Calculated properties

crystal	system	functional	remark	result
the reaction SiCl2OC(CH3)(CHC(CH3)(O))* → SiClOC(CH3)(CHC(CH3)(O))* + Cl* on Sc/Si-terminated ScSi(010) (axes c < a < b)	-	rev-vdW-DF2	this method missed its lab check	forward barrier E_a,fwd, referenced to the adsorbed reactant 0.10 eV
reaction Ru(CH2CHCHCH2)(PhEt)* → Ru(cyclo[C(CHCH3)CHCHCHCHCH])(CH2CHCHCH2)* + H* on Ru(0001)	PhEt: ethylbenzene	r2SCAN+rVV10//rev-vdW-DF2	the same calculation in rev-vdW-DF2 missed its lab check; a bond is so stretched that an adsorbate may be little more than its pieces; the barrier may be far too high, as the path may not begin at the reactant's lowest pose	forward barrier E_a,fwd, referenced to the adsorbed reactant 0.56 eV
the reaction SiH2Cl2* → SiHCl2* + H* on Si-terminated Mo3Si(110) precovered with 5.9 I per nm²	1.35 nm² cell	r2SCAN+rVV10//rev-vdW-DF2	the same calculation in rev-vdW-DF2 missed its lab check on clean surfaces' barriers; an adsorbed state may be short-lived	forward barrier E_a,fwd, referenced to the adsorbed reactant 1.16 eV; E_a of the reverse step, with the products adsorbed apart as the reference 0.12 eV
reaction W(C6H6)* → W(cyclo[CCHCHCHCHCH])* + H* on W(110)	-	rev-vdW-DF2	this method missed its lab check; an adsorbate's ring lies on the surface, and has nearly left its metal	forward barrier E_a,fwd, referenced to the adsorbed reactant 0.86 eV
the reaction Ir(EtCp)(cod)* → Ir(cod)* + (EtCp)* on Ir(211) precovered with 7.7 NH per nm²	1.82 nm² cell, cod: 1,5-cyclooctadiene	r2SCAN+rVV10//rev-vdW-DF2	the same calculation in rev-vdW-DF2 missed its lab check on clean surfaces' barriers; an adsorbed state may be short-lived; the saddle has no imaginary mode on a rigid slab; DFT didn't follow the whole path	forward barrier E_a,fwd, referenced to the adsorbed reactant 1.18 eV
the reaction AlH3(N(CH3)3)* → AlH3* + N(CH3)3* on Rh(111) precovered with 1.9 acac per nm²	1.57 nm² cell, acac: acetylacetonate	rev-vdW-DF2	this method missed its lab check on clean surfaces' barriers; it may split as it lands; the barrier may be too high, as the path starts above the reactants' lowest state; only an estimate, as no saddle converged	forward barrier E_a,fwd, referenced to the adsorbed reactant 2.18 eV
the reaction AlI3* → AlI2* + I* on Al-terminated γ-TiAl(110) precovered with 4.4 N(CH3)2 per nm²	1.37 nm² cell	optB88-vdW//rev-vdW-DF2	the same calculation in rev-vdW-DF2 missed its lab check on clean surfaces' barriers; the surface itself rearranges; the layer rearranges into a higher form than its reference, and a lower one may exist; the saddle has no imaginary mode on a rigid slab	forward barrier E_a,fwd, referenced to the adsorbed reactant 1.19 eV
fragmentation Ta(CH3)2(NH2)Cl2(a) → Ta(CH3)(NH2)Cl2(a) + CH3(a) on (10-11)-oriented ε-TaN with nitrogen termination	-	optB88-vdW//rev-vdW-DF2	the same calculation in rev-vdW-DF2 missed its lab check; a bond is so stretched that an adsorbate may be little more than its pieces	forward barrier E_a,fwd, referenced to the adsorbed reactant 0.19 eV
reaction Co(acac)2* → Co(CH3C(O)CHC(CH2)O)(acac)* + H* on Co/Si-terminated CoSi(100) precovered with 14.1 Si per nm²	1.56 nm² cell, acac: acetylacetonate	rev-vdW-DF2	this method missed its lab check on clean surfaces' barriers; the surface itself rearranges; an adsorbed state may be short-lived	forward barrier E_a,fwd, referenced to the adsorbed reactant 1.26 eV
the reaction Ru(C2H4)F4* → RuF4* + C2H4* on Al/Ru-terminated RuAl(110)	-	optB88-vdW//rev-vdW-DF2	the same calculation in rev-vdW-DF2 missed its lab check; only an estimate, as no saddle converged	forward barrier E_a,fwd, referenced to the adsorbed reactant 0.61 eV
the reaction Al(CH3)3F* → Al(CH3)3* + F* on Pt(111)	-	r2SCAN+rVV10//rev-vdW-DF2	the same calculation in rev-vdW-DF2 missed its lab check; a bond is so stretched that an adsorbate may be little more than its pieces; the top lies below the separated reactants or products	forward barrier E_a,fwd, referenced to the adsorbed reactant 1.78 eV
reaction CNH2* → NH2* + C* on theta-CuAl2(101) with mixed Al/Cu termination	-	RPBE//rev-vdW-DF2	-	forward barrier E_a,fwd, referenced to the adsorbed reactant 0.71 eV
Mo(NH2)(CO)4* decomposition to Mo(NH)(CO)4* + H* over Mo/N-terminated β-Mo2N(001)	-	r2SCAN+rVV10//rev-vdW-DF2	the same calculation in rev-vdW-DF2 missed its lab check; a ligand is bound by another atom than usual; the barrier may be far too high, as the path may not begin at the reactant's lowest pose	forward barrier E_a,fwd, referenced to the adsorbed reactant 1.71 eV
F transfer from adsorbed SiF2CH3 to the Si/Ti-terminated C54-TiSi2(131) surface (unit cell with a < b < c) to give SiFCH3* and F*	-	r2SCAN+rVV10//rev-vdW-DF2	the same calculation in rev-vdW-DF2 missed its lab check; a reactant or product has no intact minimum; further bonds break past the saddle	forward barrier E_a,fwd, referenced to the adsorbed reactant 0.06 eV
the reaction NH3* → NH2* + H* on Al/Co-terminated CoAl(110) precovered with 6.6 Al(CH3) per nm²	0.91 nm² cell	optB88-vdW//rev-vdW-DF2	the same calculation in rev-vdW-DF2 missed its lab check on clean surfaces' barriers; the layer rearranges into a higher form than its reference, and a lower one may exist	forward barrier E_a,fwd, referenced to the adsorbed reactant 1.25 eV; E_a of the reverse step, with the products adsorbed apart as the reference 1.16 eV; apparent activation energy relative to the gas-phase reactant 0.85 eV; ΔΔE_TS (covered − clean, each vs. gas phase) 0.82 eV
reaction Ti(N(CH3)2)3* → Ti(N(CH3)2)2* + N(CH3)2* on Si/Ti-terminated Ti5Si3(0001)	-	rev-vdW-DF2	this method missed its lab check; the program warned about an electronic state	forward barrier E_a,fwd, referenced to the adsorbed reactant 0.37 eV
the reaction CHNH* → CNH* + H* on Al-terminated Ni2Al3(10-11)	-	r2SCAN+rVV10//rev-vdW-DF2	the same calculation in rev-vdW-DF2 missed its lab check	forward barrier E_a,fwd, referenced to the adsorbed reactant 2.15 eV
reaction MoO2(acac)2* → MoO2(acac)* + acac* on Mo(110) precovered with 1.7 acac per nm²	1.75 nm² cell, acac: acetylacetonate	RPBE//rev-vdW-DF2	the layer rearranges into a higher form than its reference, and a lower one may exist; the search may have missed a lower arrangement of the layer	forward barrier E_a,fwd, referenced to the adsorbed reactant 0.91 eV; apparent activation energy relative to the gas-phase reactant -0.30 eV; ΔΔE_TS (covered − clean, each vs. gas phase) 2.22 eV
reaction Ni(CH2CHCH2)(Cp)* → Ni(CH2CHCH2)* + (Cp)* on Si-terminated NiSi2(111) precovered with 5.2 CH3 per nm²	1.15 nm² cell	RPBE//rev-vdW-DF2	DFT didn't follow the whole path; the reactant is unbound in this method, so this means little	forward barrier E_a,fwd, referenced to the adsorbed reactant 0.50 eV
the reaction Si3H8* → SiH3SiH2SiH2* + H* on Si-terminated CoSi2(111) precovered with 4.0 (Cp) per nm²	1.49 nm² cell	optB88-vdW//rev-vdW-DF2	the same calculation in rev-vdW-DF2 missed its lab check on clean surfaces' barriers; the layer has a lower arrangement that the search missed	forward barrier E_a,fwd, referenced to the adsorbed reactant 1.35 eV; apparent activation energy relative to the gas-phase reactant 0.61 eV
the reaction Si(CH3)2(OC(CF3)(CHC(CF3)(O)))* → hfac* + Si(CH3)2* on Cu(111)	hfac: hexafluoroacetylacetonate	RPBE//rev-vdW-DF2	the top lies below the separated reactants or products	forward barrier E_a,fwd, referenced to the adsorbed reactant -0.22 eV
reaction Ni(CH2CHCH2)(Cp)* → Ni(cyclo[CCHCHCHCH])(CH2CHCH2)* + H* on Ni/Si-terminated NiSi(111) precovered with 2.6 Si per nm²	1.16 nm² cell	optB88-vdW//rev-vdW-DF2	the same calculation in rev-vdW-DF2 missed its lab check on clean surfaces' barriers	forward barrier E_a,fwd, referenced to the adsorbed reactant 1.47 eV; apparent activation energy relative to the gas-phase reactant -0.50 eV
Cp(ads) → cyclo[CCHCHCHCH](ads) + H(ads) on the Al-terminated (100) surface of NiAl	-	r2SCAN+rVV10//rev-vdW-DF2	the same calculation in rev-vdW-DF2 missed its lab check; a much lower path may exist	forward barrier E_a,fwd, referenced to the adsorbed reactant 1.56 eV
reaction W((CH3)3CN)2(N(CH3)2)2* → W((CH3)3CN)(N(CH3)2)2* + (CH3)3CN* on Si-terminated tetragonal WSi2(112)	-	optB88-vdW//rev-vdW-DF2	the same calculation in rev-vdW-DF2 missed its lab check	forward barrier E_a,fwd, referenced to the adsorbed reactant 2.07 eV